Calculated properties

When H interstitial in 1:1:1 (In:Ga:Mg) amorphous In-Ga-Mg oxide (averaged over all O with 2 In and 1 Ga nearest neighbours) is calculated with r2SCAN (remark: a learned potential made the glass; not checked against measurements), the energy relative to the average O site, charge +1 is -0.13 eV. We ran r2SCAN on interstitial H in amorphous In-Hf-Zn oxide (In:Hf:Zn = 3:1:2) (mean over O sites bonded to 1 In + 3 Zn) (remark: a learned potential made the glass; not checked against measurements) and found that its energy relative to the average O site, charge +1 is -0.16 eV.